compound  space group  method  formation energy [eV per atom]
orthorhombic Mg<sub>3</sub>CdF<sub>8</sub>  Cmcm  DFT (PBEsol)  -3.2
rhombohedral AlBN<sub>2</sub>  R3m  PET-OMat-S (machine-learned potential)  -1.0
Au4PbP10  R3m  PET-MAD-S 1.6 (machine-learned potential)  -0.2
CaZn2CdO4  Pm  DFT (PBEsol)  -1.7